Computed values

Formula & Case & Method & Result \\
\hline
Rh in place of one Si atom in the top plane of the Si-terminated IrSi(011) surface & axes b < a < c & rev-vdW-DF2 & signed vertical distance of Rh above the clean slab's top atoms 0.34 Å; Rh displacement from the ideal lattice site 0.45 Å; closest rhodium–silicon contact distance 2.47 Å; closest rhodium–iridium contact distance 2.55 Å; QTAIM charge of Rh -0.10 e; maximum displacement of the host atoms 0.25 Å \\
Rh in place of one W atom 5.1 Å below the Si-terminated tetragonal WSi2(112) surface & - & rev-vdW-DF2 & signed vertical distance of Rh above the clean slab's top atoms -5.10 Å; Rh displacement from the ideal lattice site 0.01 Å; closest rhodium–silicon contact distance 2.63 Å; closest rhodium–tungsten contact distance 3.17 Å; QTAIM charge of Rh -0.69 e; maximum displacement of the host atoms 0.12 Å \\
substitutional Rh at the Ti site 0.2 Å below the Si/Ti-terminated Ti5Si3(0001) surface & - & rev-vdW-DF2 & signed vertical distance of Rh above the clean slab's top atoms -0.42 Å; Rh displacement from the ideal lattice site 0.24 Å; closest rhodium–silicon contact distance 2.41 Å; closest rhodium–titanium contact distance 2.85 Å; QTAIM charge of Rh -1.08 e; maximum displacement of the host atoms 0.15 Å \\
substitutional Rh at a site 4.6 Å below the W(100) surface & - & rev-vdW-DF2 & signed vertical distance of Rh above the clean slab's top atoms -4.68 Å; Rh displacement from the ideal lattice site 0.03 Å; closest rhodium–tungsten contact distance 2.75 Å; QTAIM charge of Rh -0.78 e; maximum displacement of the host atoms 0.06 Å \\